First-principles data

crystal  symmetry  system  method  remark  result
wurtzite GaN  P63mc  Li on Ga's site next to S on N's site, charge -1, atom: Li with 3 N at 1.96 to 1.97 Å and 1 S at 2.22 Å, part of the defect  r²SCAN ΔSCF  such values missed their lab check, which had only other elements  ΔE_B(Li 1s) relative to Li_Ga (q = -2) 0.52 eV; initial-state term of ΔE_B(Li 1s) (reference: Li on the Ga site, defect charge -2) 0.69 eV; core-hole screening contribution to the Li 1s binding-energy shift with respect to substitutional Li_Ga with charge -2 -0.17 eV
magnesium oxide (MgO)  -  B–Li defect pair (B_Mg–Li_Mg), charge 0, atom: Li with 6 O at 2.00 to 2.24 Å and 1 B at 2.43 Å, part of the defect  PBEsol ΔSCF on r²SCAN geometries  such values missed their lab check, which had only other elements  ΔE_B(Li 1s) relative to Li_Mg (q = -1) 0.62 eV